Simulation summary

MoP2 [Cmc21] (-1.5% uniaxial strain along [100]) was studied in LDA, where its N(E) within ~0.2 eV of E_F equals 0.167 states/eV per atom.
Ag2 Te4 W1 [I-42m, #121] was studied in rVV10, where its volume per atom equals 32.0 Å3/atom.
Ni1 Si2 Zr1 [Pmma, #51] (constrained to the ZrTiSi2 lattice) was studied in r²SCAN, where its average distance from each atom to its closest neighbor equals 2.451 Å and its average of the 7 shortest interatomic distances from the Ni site equals 2.548 Å.
Fe1 Ga1 Mn2 [P4/mmm, #123] was studied in r²SCAN (remark: doubtful: it relaxed to a cell whose proportions differ from the given one's by over 8%), where its stiffness matrix element C12 equals 95.38 GPa, its stiffness matrix element C13 equals 105.5 GPa, its stiffness matrix element C33 equals 166.7 GPa, its stiffness matrix element C44 equals 120.0 GPa, its maximum spin magnetic moment on a single atom equals 3.475 Bohr magnetons and its ν_H equals 0.258.
Mo1 Si8 W2 Zr1 [Pmmm, #47] was studied in GGA-PBEsol, where its Debye temperature from elastic constants equals 624.5 K.
HgCd4STe4 [R3m] was studied in HSE, where its calculated band gap E_g equals 0.72 eV.
ordered PtGe0.5Si0.5 [Cm, #8] was studied in mBEEF, where its volume per atom equals 16.3 Å3/atom.
As1 Nb2 P2 Ta1 [Imm2, #44] was studied in r²SCAN, where its volume per atom equals 16.4 Å3/atom.
Within HSE, F2 I1 Rb1 [C2/m, #12] is found to have a calculated band gap E_g of 3.40 eV.
Within GGA-PBEsol, Si5C [P-6m2] is found to have a lowest Γ-point phonon frequency excluding acoustic modes (imaginary reported as negative) of 64.33 1/cm.
SO2 [P212121] (+3% shear strain between [001] and [010]) was studied in PBEsol+D3(BJ), where its calculated band gap E_g equals 2.87 eV.
Within GGA-PBEsol, Cu1 Nb1 Ni6 [Cmmm, #65] (-1% (001) biaxial strain) is found to have a lowest Γ-point phonon frequency excluding acoustic modes (imaginary reported as negative) of 101.1 1/cm.
Within PET-OMat-S (machine-learned potential), Pd5 Sn1 [C2/m, #12] is found to have a formation enthalpy of -0.37 eV/atom.
When WSnO4 (phase not stated) is measured, the formation enthalpy is -1163 kJ/mol (298 K). Within r2SCAN+rVV10, cubic WSnO4 is found to have a formation enthalpy of -2.02 eV/atom.
Zn1 Zr1 [P-3m1, #164] was studied in HSE, where its N(E) within ~0.2 eV of E_F equals 0.547 states/eV per atom and its average Fermi velocity equals 3.835 10⁵ m/s.
Within GGA-PBEsol, LiZn2GaS4 [I-42m] (at 5 GPa) is found to have a lowest Γ-point phonon frequency excluding acoustic modes (imaginary reported as negative) of 90.46 1/cm, an average high-frequency dielectric constant of 5.655, a directionally averaged long-wavelength refractive index of 2.378 and an optical anisotropy Δn (n_e − n_o) of 0.025.